Calculated properties

crystal, space group, system, functional, remark, result
Ru2YP2, I4/mmm, DFT-r2SCAN optimised crystal structure, HSE06 + Boltzmann transport with a constant relaxation time, the same calculation in r2SCAN missed its lab check on Hall coefficients for a constant mean free path, "ordinary low-field Hall coefficient RH for B ∥ a at 295 K (negative for electrons) 4.87 ×10⁻¹⁰ m³/C; low-field ordinary RH (295 K, H ∥ c) 2.12 ×10⁻¹⁰ m³/C; orientationally averaged weak-field ordinary Hall coefficient at 295 K 3.95 ×10⁻¹⁰ m³/C"
bare monoclinic HfO2(001), -, "ordered monolayer of the phosphonic acid C4H11O3P (R-PO(OH)2 → RPO3H* + H*, R = butyl, H* on a surface anion), 2.53 molecules per nm², 2 per cell", optB88-vdW on rev-vdW-DF2 geometries, "not checked against measurements; protons moved, so the layer isn't quite the equation's product; includes a rearrangement of the surface", reaction energy per molecule relative to the uncoated surface and gas-phase molecules (negative = favorable) -4.21 eV
the reaction CHOH* → HCO* + H* on Si-terminated MnP-type RhSi(011) (axes b < a < c), -, -, optB88-vdW//rev-vdW-DF2, not checked against measurements, "reaction energy relative to isolated adsorbed species, without coadsorbate interactions -0.46 eV"
the reaction 13/3 Al(CH3)3(g) + TiI4(g) + 13/2 H2(g) → Al3Ti(s) + 4/3 AlI3(g) + 13 CH4(g), -, -, ωB97M-V with measured sublimation enthalpies and rev-vdW-DF2's formation energy of the solid, this method missed its lab check, ΔrH(298 K) -9.41 eV
gaseous Mo(NtBu)(NH2)2, -, name: diamido(tert-butylimido)molybdenum, B2GP-PLYP-D3(BJ)//ωB97X-D3(BJ), not checked against measurements; a ground state's spin is unsure, vertical IE 6.04 eV; adiabatic ionization energy 5.99 eV; adiabatic electron affinity 0.67 eV
amorphous phase of Si3N4, -, "reaction Si-N + HF → Si-F + H-N of one molecule with one Si-N bond, one site picked for a low-lying product, d(Si–N) = 1.66 Å, ∠Si–N–Si = 113°, attacked Si bound to 4 N, leaving N to 2 Si", PBE0-D3(BJ) on r²SCAN+rVV10 geometries, a learned potential made the glass, theoretical Eg(Γ) before the molecule arrives 4.89 eV
diamond (carbon), -, "nitrogen–vacancy centre, charge -1, spin 1, about C3v symmetry, nucleus: C with 4 C at 1.50 to 1.56 Å, 1.5 Å from the atom with the most spin, mean of 6 alike", DD-PBE0 on HSE06 geometries, -, ¹³C Fermi contact term a -6.42 MHz; axial component b of the carbon-13 hyperfine tensor (A∥ = a + 2b) 1.05 MHz; atomic spin population (Voronoi partitioning) 0.004 electrons
beta-gallium oxide, C2/m, "beryllium substitutional on gallium, ground-state configuration in each charge state", DFT (r2SCAN), not checked against measurements, (−/0) defect level above the top of the valence band 0.40 eV; pressure coefficient of ε(0/-1) − EV 0 meV/GPa; linear pressure coefficient of E_CBM − ε(0/-1) 45 meV/GPa
gaseous Mo(CO)(PMe3), -, name: carbonyl(trimethylphosphine)molybdenum, r²SCAN-D4//ωB97X-D3(BJ), "the singlet is spin-contaminated, so the true gap is probably about twice this", ΔE_elec(singlet − triplet) 0.19 eV
"(2×2)-O/Ru(0001) (0.25 ML, hcp hollow)", -, "C atom (in C9H9O3Ru; bonded to 3 C and Ru; one of 2 alike) of the adsorbed product of the step Ru(dmbd)(CO)3 → C9H9O3Ru* + H* (Ru(dmbd)(CO)3 dissociates at a C-H bond of one of the diene's methyls; dmbd = 2,3-dimethylbutadiene), adsorbed at a surface density of 0.99 × 10¹⁴ per cm²", RPBE ΔSCF on r²SCAN+rVV10 geometries, not checked against measurements; the product may have lower forms, "core-level C 1s binding-energy shift (relative to C bonded to 3 C and Ru in gaseous Ru(dmbd)(CO)3, after adding the adsorbate-free surface's work function) -1.20 eV"
CH3CCH* → CH3CC* + H* on the Mo/N-terminated β-Mo2N(001) surface, -, -, RPBE//rev-vdW-DF2, -, activation energy from the adsorbed reactant 0.29 eV; TS energy vs. gas-phase reactant -1.34 eV
reaction SiFI* → SiI* + F* on Si-terminated ZrSi2(021) (axes c < a < b), -, -, harmonic transition-state theory on RPBE//rev-vdW-DF2, -, log10 of the rate constant of the forward reaction in s⁻¹ at 200 °C 6.4; log10 of the rate constant of the forward reaction in s⁻¹ at 300 °C 7.5; log10 of the rate constant of the forward reaction in s⁻¹ at 400 °C 8.2; base-10 logarithm of the per-site reverse rate constant in s⁻¹ at 300 °C and unit coverages 4.3
zinc-blende GaAs, F-43m, "N on As's site next to interstitial H, charge +1, atom: Ga with 1 N at 2.07 Å and 3 As at 2.44 to 2.51 Å, 2.1 Å from the defect", PBEsol ΔSCF on r²SCAN geometries, "such values missed their lab check, which had only other elements; one k-point can split like atoms by about 0.3 eV", Ga 2p core-level binding energy shift from the defect-free crystal 0.47 eV
α-quartz SiO2, P3221, "interstitial H, charge 0, spin 1/2, about C2 symmetry, nucleus: O with 2 Si at 1.61 Å, 2.36 Å from the atom with the most spin, mean of 2 alike", r²SCAN on HSE06 geometries, this charge is never the stable one, ¹⁷O CQ -5.20 MHz; atomic spin population (Voronoi partitioning) 0.025 electrons
the reaction TiF4* + AlH3* → AlH3F* + TiF3* on Al-terminated γ-TiAl(110), -, -, rev-vdW-DF2, this method puts whole depositions too far uphill; a bond is so stretched that an adsorbate may be little more than its pieces, "reaction energy relative to isolated adsorbed species, without coadsorbate interactions 0.13 eV"
initially clean (010) facet of α-phase MoO3 with HF adsorbed to a surface density of 5.4 × 10¹⁴ molecules/cm², -, lateral cell area of 1.29 nm², r²SCAN+rVV10, "a rebuilt layer, which a real surface needn't reach; the slab may be too thin", surface-modification-induced change in vacuum level relative to the electrostatic potential at the slab center -0.80 eV
Ru2CaAs2, I4/mmm, DFT-r2SCAN optimised crystal structure, DFT (r2SCAN), -, vF (Fermi-surface average) 6.22 ×10⁵ m/s
bond-breaking step that turns adsorbed AlF3 into adsorbed AlF2 plus fluorine adatom on Al/Ir-terminated IrAl(110), -, -, RPBE//rev-vdW-DF2, this method puts whole depositions too far uphill, "reaction energy relative to isolated adsorbed species, without coadsorbate interactions 0.60 eV"
gas-phase electron-impact dissociative ionization CH2(SiCl3)2 + e⁻ → H⁺ + SiCl3CHSiCl3 + 2e⁻, -, parent molecule: bis(trichlorosilyl)methane, ωB97M-V//ωB97X-D3(BJ), not checked against measurements, 0 K thermochemical threshold energy 17.74 eV
oxygen vacancy in amorphous gallium–zinc oxide (Ga:Zn atomic ratio 1:1), -, "number of atoms: 162, sample index: 2", hybrid DFT (HSE06), a learned potential made the glass; not checked against measurements; the RPA puts such levels lower in energy, EC − ε(+2/0) with each charge state at its lowest-energy site -0.16 eV
Pd5As, C2/m, "crystal structure from r²SCAN, cell edges a, b, c in order of increasing length", LAK + Boltzmann transport with a constant mean free path, the same calculation in r2SCAN missed its lab check, "apparent Hall density at T = 295 K based on the magnitude of the average RH 9.65 ×10²² cm⁻³; μ_Hall/ℓ (T = 295 K, MFP ℓ in nm) 0.413 cm²/Vs"
gas-phase dissociative ionization e⁻ + Ta(NtBu)(NH2)3 → Ta(NH2)3 + NtBu⁺ (rearranged) + 2 e⁻, -, -, ωB97M-V//ωB97X-D3(BJ), not checked against measurements, 0 K thermochemical threshold energy 12.05 eV
interstitial H at the coincidence interface of Si-terminated CoSi2(111) with β-Si3N4(0001), -, "one solute atom per 0.49 nm², with Si3N4 strained -1.2% and -1.2% to fit a 4:1 surface-cell match at 0° rotation", DFT (r2SCAN), "not checked against measurements; an idealized interface, with no sites tried inside the Si3N4; may not be fully relaxed; the fracture surfaces are metastable", "bulk-to-free-surface segregation energy of an interstitial solute, bulk CoSi2 to CoSi2 fracture surface (negative ⇒ segregation favoured) -1.46 eV"
saddle point for the gas-phase RhCl(PF3)2 + Zn(C2H5)2 → Rh(C2H5)(PF3)2 + Zn(C2H5)Cl ligand-exchange reaction, -, reaction path with 2S+1 = 1, ωB97X-D3(BJ), -, forming Zn–Cl bond length 2.66 angstrom; MBO of the forming Zn–Cl bond 0.20
clean GaN(10-10), -, "neutral Sc atom on Ga's site, 1.32 nm² cell", rev-vdW-DF2//r²SCAN+rVV10, r2SCAN+rVV10 missed its lab check, "ΔE_seg from layer 6 to the surface layer, negative when the atom prefers the surface layer -0.54 eV; subsurface segregation energy from layer 6 to layer 2, negative if favored -0.16 eV; E_seg(6→3), negative = favourable -0.08 eV; ΔE_seg (L6 → L4), <0 favourable 0.01 eV"
"atomic N adsorbed on GaN(0001), with OH on three in four of the top Ga atoms and H2O on the rest", -, "coverage 0.95 per nm², reacted: NOH2 (with H2O from the surface, on Ga)", ωB97M-V//r²SCAN+rVV10, "not checked against measurements; the slab has an unscreened polarization field; the surface is metastable, as it has a lower form; other products may be lower", reactive adsorption energy E_ads vs. gas-phase adsorbate (more negative = stronger binding) -2.05 eV
gas-phase ion-pair formation e⁻ + SbEtCl2 → SbEtCl⁺ + Cl⁻ + e⁻, -, -, PBE0-D3(BJ)//ωB97X-D3(BJ), not checked against measurements, 0 K thermochemical threshold energy 7.74 eV
thermal atomic layer deposition of Mo on the (110) face of molybdenum from allyldicarbonyl(cyclopentadienyl)molybdenum(II) and then O3, -, "doses: 10 Pa for 2 s then 100 Pa for 10 s, with 5 s purges", a mean-field microkinetic model on RPBE//rev-vdW-DF2 (worse than guessing on published processes), "this model missed its lab check; the precursor already loosens a ligand as it lands; the model has no sink for the precursor's carbon, so any that stays limits growth; no sign that the precursor is stable; saturation is unsure, as dense layers rebuild the surface", T_max of the ALD window (temperature scan from 50 to 400 °C) 400 °C
SiI2CH3* → CH3* + SiI2* on Cu(111), -, -, harmonic transition-state theory on optB88-vdW//rev-vdW-DF2, "the same calculation in rev-vdW-DF2 missed its lab check on barriers; the barrier may be too low, as DFT didn't follow the whole path", log10 of the rate constant of the forward reaction in s⁻¹ at 200 °C -2.2; log10 of the rate constant of the forward reaction in s⁻¹ at 300 °C 0.4; log10 of the rate constant of the forward reaction in s⁻¹ at 400 °C 2.2; base-10 logarithm of the per-site reverse rate constant in s⁻¹ at 300 °C and unit coverages 2.6
Ir, Fm-3m, "free-standing 0.41 nm thick (110) film, 3 atomic layers", PBEsol on rescaled r²SCAN geometries, -, DOS at EF 1.61 states/(eV atom)
"amorphous Si2N2O functionalized with NH2 at 1.7/nm², OH at 3.4/nm² and NH at 3.4/nm²", -, "AsH3 adsorbed, lateral cell area: 1.18 nm²", r²SCAN+rVV10, not checked against measurements; one patch of a glass that a learned potential made; the slab has a lower form, "adsorption energy for molecular (undissociated) adsorption, negative if favourable -0.33 eV"
cluster of 6 Ir atoms on the bare NiAl(110) surface, -, -, r²SCAN+rVV10, "this method missed its lab check; reactions weren't searched for, so a lower one may exist", energy difference E(surface bonds broken) − E(lowest intact form) -1.02 eV